{"compound": "gadolinium disulfide", "space_group": "#14", "method": "DFT-r2SCAN", "E(lowest collinear) − E(spin spiral) [meV per magnetic atom]": 0.0, "departure from collinearity between the closest mutually rotated neighbouring moments in the spiral [°]": 0.00, "spin-spiral twist rate q [° per nm]": 0}
{"compound": "NaNbTe2", "space_group": "R-3m", "method": "DFT-r2SCAN", "shear modulus [GPa]": 20, "modulus of elasticity in tension [GPa]": 51}
{"compound": "Mg3Al3N5", "space_group": "R-3m", "method": "DFT-HSE06", "enthalpy of formation [eV/atom]": -1.1}
{"compound": "Ag3InO8P2 (111)", "space_group": "#12", "method": "DFT-r2SCAN", "remark": "may be polar", "γ_surf [J m⁻²]": 0.6}